Computed values

self-consistent phonons (a learned potential corrected by r2SCAN, on DFT's structure as the potential relaxed it when warm) gives BaCuScTe3 (Cmcm) (temperature: 190) a static ω_min in the supercell (SCPH, r2SCAN-corrected ML potential, T = 190 K) of 20 cm-1, a static frequency of the softest cell-doubling mode at 190 K (SCPH, r2SCAN-corrected potential) of 20 cm-1, a static-limit frequency of the softest q = 0 optical phonon at 190 K from SCPH with a machine-learned force field corrected to r²SCAN of 43 cm-1, a degree of anharmonicity at 190 K with zero-point vibrations included (SCPH, ML potential corrected to r2SCAN) of 0.24, a V(190 K) from SCPH with an ML potential corrected to r²SCAN of 29.87 Å3/atom and a SCPH phonon free energy at 190 K using a machine-learned potential corrected to r2SCAN of -13.3 meV atom⁻¹.